Calculated properties

Compound & Space group & Case & Method & Remark & Result \\
\hline
pristine Mo(110) & - & MoO2Cl2 adsorbed on a full inhibitor layer of trimethylamine (bound by NMe3 → C3H8N* + ½ H2; 3.3 per nm²), less one molecule per cell,, A = 1.54 nm², P = 10 Pa & transition-state theory on rev-vdW-DF2//r²SCAN+rVV10 & not checked against measurements; a better pose may have been missed; its electronic state is in doubt; with estimated vibrations & log10 of the equilibrium fractional coverage by the intact molecule, ignoring reactions (400 °C) 0.0 \\
(101) face of alpha-cristobalite SiO$_{2}$ carrying 4.9 hydroxyls per square nanometre as single silanols & - & N atom (in a molecule with no bond to the surface; bonded to 2 C and Si; accepting an H bond from O; one of 2 alike) of intact adsorbed SiH2(NEt2)2, adsorbed at an areal density of 0.61/nm² & PBEsol ΔSCF on r²SCAN+rVV10 geometries & its lab check passed, but had no case like this & core-level N 1s binding energy (from the vacuum level of the adsorbate-free surface, calibrated to one measured line) 404.35 eV \\
C in place of one N atom 4.8 Å below the N-terminated ε-TaN(10-11) surface & - & - & RPBE on rescaled rev-vdW-DF2 geometries & the same calculation in rev-vdW-DF2 missed its lab check on pure metals; run without spin, though it may be magnetic & substitution energy (C taken from gaseous CH4 minus 2 H2, N returned to gaseous NH3 minus 3/2 H2) 1.66 eV \\
wurtzite AlN containing 16.7 at.% dysprosium relative to total cations & - & fully relaxed, single Al$_{40}$Dy$_{8}$N$_{48}$ SQS, single domain & r²SCAN+rVV10 & this method missed its lab check & piezoelectric constant d33 8.8 pm/V; piezoelectric constant d31 -3.8 pm/V; piezoelectric constant d15 -4.0 pm/V; piezoelectric constant d33,f of a clamped film (along c) 5.72 pm/V \\
pristine Ru(0001) & - & reaction [C2H2N3]H* + Hf(NMe2)4 → [C2H2N3]Hf(NMe2)3* + HNMe2 (Hf(NMe2)4 = tetrakis(dimethylamido)hafnium) at a full inhibitor layer of 1,2,4-triazole (bound by triazole → C2H3N3*; 3.8 per nm²), A = 1.57 nm², P = 10 Pa & transition-state theory on rev-vdW-DF2//r²SCAN+rVV10 & not checked against measurements; with estimated vibrations & log10 of the rate constant of the reaction from the adsorbed state in s⁻¹ (250 °C) -0.9 \\
a free-standing (100) film of 6 cation layers cut from non-polar orthorhombic (Pbcn) Hf0.5Zr0.5O2 & - & indexed on a 4.9 × 5.7 × 5.2 Å cell, Hf and Zr in alternate planes, at +3% biaxial strain, bare & r²SCAN+rVV10 & not checked against measurements; the k-mesh can miss a band edge & electron affinity (from the bulk band edge, mean of both faces) 3.25 eV \\
Ni/Si-terminated NiSi(111) with adsorbed CCNH$_{2}$ & - & - & r²SCAN+rVV10//rev-vdW-DF2 & the same calculation in rev-vdW-DF2 missed its lab check & formation energy (against CH4(g), NH3(g) and H2(g)) 2.99 eV \\
adsorbate-free Si(001)-(2×1) & - & reaction C2H2(g) → C2H2* (addition to dangling bonds; one C atom bonds to each site) at neighbouring atoms of two dimers in one row (bare Ge and bare Ge), slab model with a 2.36 nm² lateral cell & HSE06-D3(BJ)//r²SCAN+rVV10 & r2SCAN+rVV10 missed its lab check on barriers; a state with two lone dangling bonds may have a lower, spin-polarized form & activation barrier (from the adsorbed state) 0.35 eV; transition-state energy (relative to the separated reactants) -0.28 eV; reverse barrier 1.73 eV \\
slab model of the tetragonal ZrO$_{2}$ (001) surface (P42/nmc, free-standing, 8 cation layers) & - & orientation given for a 3.6 × 3.6 × 5.2 Å bulk cell, uncapped film at its equilibrium in-plane lattice constants, areas referred to the as-cut film & r²SCAN+rVV10 & not checked against measurements; the film left that phase as it relaxed, and what it became depends on the search & excess energy per surface area (mean of both faces, relative to the crystal) 1.304 J/m²; energy relative to the bulk monoclinic (P21/c) phase 323.8 meV per cation; magnitude of the difference between its faces' vacuum levels 0.00 eV \\
tetragonal-phase (P4mm) PbTiO$_{3}$(001) with SrO-terminated SrRuO$_{3}$(001) top and bottom contacts shorted together & - & 17 cation planes thick, ending in TiO2, cubic perovskite SrRuO3 strained to fit the film, abrupt single-domain model, with Hf in place of all the outermost cations at its top interface, polarized toward the top interface & r²SCAN+rVV10 & the same calculation in HSE06 missed its lab check; sensitive to spin; a band edge is near the Fermi level in r2SCAN+rVV10, so carriers may spill into the film & electron barrier (interface that the polarization points away from) 1.68 eV; electron barrier (interface that the polarization points toward) 0.19 eV; hole barrier (interface that the polarization points away from) 0.28 eV; hole barrier (interface that the polarization points toward) 1.77 eV \\
Ga vacancy near the interface of Al2O3 on GaN(0001) & - & 0.8 Å into the GaN from interface 1 (Ga-face (0001) GaN against Al$_{2}$O$_{3}$), site bonded to 3 N + 1 O & r2SCAN & one site in one model; includes a wider rearrangement of the stack; not converged with the cell's size; a broken-symmetry spin state; the same calculation in HSE06 missed its lab check & effective correlation energy U (charge -1) 0.64 eV \\
O_i in W(001)/o-Hf$_{0.5}$Zr$_{0.5}$O$_{2}$/W(001) & - & interface 1, 2.9 Å on the electrode side, density per area 7.5×10¹³ cm⁻² & PBEsol & one site in one model; not checked against measurements & formation energy at the electrode's Fermi level (against O2 molecules) -0.59 eV \\
TiSi$_{2}$ & Fddd & Zn substitutional on Si (ZnSi), chemical-potential range limited by precipitation of the pure elements or by vacancies forming spontaneously, without other compounds as competing phases & r2SCAN & not checked against measurements & solution energy (Ti-rich, Zn from bulk Zn) 0.27 eV; solution energy (Si-rich, Zn from bulk Zn) 1.07 eV \\
gas-phase dissociative ionization e⁻ + Si(OH)2(OEt)2 → Si(OH)(OEt)2 + OH⁺ + 2 e⁻ & - & - & ωB97M-V//ωB97X-D3(BJ) & not checked against measurements & thermochemical threshold energy at 0 K 18.92 eV \\
Cu & Fm-3m & randomly placed Si atoms on Cu sites, concentration of 12.0 per 100 host sites, no thermal vibrations, isotropic average & r²SCAN + Kubo-Greenwood on PBEsol geometries & not checked against measurements & residual resistivity 28.5 μΩ cm; residual resistivity per defect concentration 2.4 μΩ cm per % of sites \\
cleavage of the NbO$_{2}$–Cl bond in gas-phase NbO$_{2}$Cl & - & - & CCSD(T)//ωB97X-D3(BJ) & not checked against measurements; some of this molecule's thresholds have a large triples correction & bond dissociation energy at 0 K 4.67 eV \\
gas-phase reaction SiI3CH2CHCH2 → SiI2CH2CHCH2 + I & - & - & ωB97M-V//PBE0-D3(BJ) & not checked against measurements & reaction enthalpy at 298 K 288.1 kJ/mol \\
perovskite polymorph of CaZrO$_{3}$ & - & monodomain P21/c phase under (111) epitaxial strain of 0%, referred to pseudocubic axes a ≤ b ≤ c, fixed-strain response at 0 K & LDA & not checked against measurements & lowest principal static permittivity 28.6; middle principal static permittivity 30.3; highest principal static permittivity 55.7 \\
gas-phase dissociative ionization e⁻ + Me2S2 → CH3SS + CH3⁺ + 2 e⁻ & - & parent molecule: dimethyl disulfide & r²SCAN-D4//ωB97X-D3(BJ) & not checked against measurements & thermochemical threshold energy at 0 K 12.32 eV \\
amorphous SiBCN with 8 at.% H (Si$_{28}$B$_{24}$N$_{54}$C$_{8}$H$_{10}$ model) & - & one CO molecule, at one cell's bottleneck, in a ring of 3 Si, 4 B, 1 C and 6 N atoms, centred 1.56 Å from the nearest atom of the undisturbed glass, closest contact O to H 1.86 Å, at the transition state & r²SCAN+rVV10 & the glass is a bond-switching model; for the intact gas, which may also react with the glass & Bader charge of the molecule -0.10 e; bond length in the molecule 1.143 Å; largest displacement of an atom of the glass 0.59 Å; strain energy of the glass 0.55 eV \\
180° domain wall on (21-30) in wurtzite-type ZnO containing an O vacancy & - & IDB* wall with one kink per 2.5 unit cells, moving by kink propagation, q = 0, wall area per defect 89 Å² & PBEsol on r²SCAN+rVV10 geometries & not checked against measurements & barrier for the wall to step through the defect (easier direction) 0.366 eV; barrier for the wall to step through the defect (harder direction) 0.366 eV; highest overall climb for the wall to pass the defect (easier direction) 0.584 eV; highest overall climb for the wall to pass the defect (harder direction) 0.584 eV; barrier for the same area of wall without the defect 0.482 eV \\
the Σ25 (534)[11-2] symmetric tilt grain boundary in rock-salt TiN & - & - & RPBE & not checked against measurements & work of separation 2.50 J/m² \\
aqueous cleavage of the Si-H bond of Si(SiH3)(PH2)(OH)-H (a cluster model of silicon with phosphorus) by OH⁻ & - & 3 extra explicit H2O, [etchant] = 1 M, associative pathway & ωB97M-V/C-PCM//B3LYP-D4 & this method missed its lab check & Gibbs energy of the reactant complex relative to the separated reactants (25 °C) -20.0 kJ/mol; Gibbs energy of the first transition state relative to the separated reactants (Si-O forms and H transfer, 25 °C) 31.7 kJ/mol; Gibbs energy of the first intermediate relative to the separated reactants (adduct, 25 °C) -5.5 kJ/mol; Gibbs energy of the second transition state relative to the separated reactants (Si-H breaks, 25 °C) 31.4 kJ/mol; Gibbs energy of the second intermediate relative to the separated reactants (with the bond broken and a new group on the center, 25 °C) 12.7 kJ/mol; Gibbs energy of the third transition state relative to the separated reactants (H transfer, 25 °C) 13.3 kJ/mol \\
isolated neutral Si–Ag diatomic system & - & lowest-lying state found, central collision (b = 0), energy in the centre-of-mass frame & scalar-relativistic CCSD(T) & not checked against measurements & distance of closest approach (at 1 eV) 1.789 Å; distance of closest approach (at 3 eV) 1.683 Å; distance of closest approach (at 10 eV) 1.487 Å; distance of closest approach (at 30 eV) 1.258 Å; distance of closest approach (at 100 eV) 1.004 Å; distance of closest approach (at 1000 eV) 0.535 Å \\